First-principles data

Formula & System & Method & Remark & Surface stress component parallel to the 5.43 Å lattice vector (positive = tensile) [N/m] & Surface stress in the in-plane direction orthogonal to the 5.43 Å edge of the surface cell (positive values tensile) [N/m] & Unsigned shear surface stress along the cell's 5.43 Å side [N/m] \\
\hline
a free-standing (110) film of 4 cation layers cut from cubic (fluorite, Fm-3m) CeO2 & bare & r2SCAN+rVV10 & not checked against measurements & -0.93 & 3.21 & 0.01 \\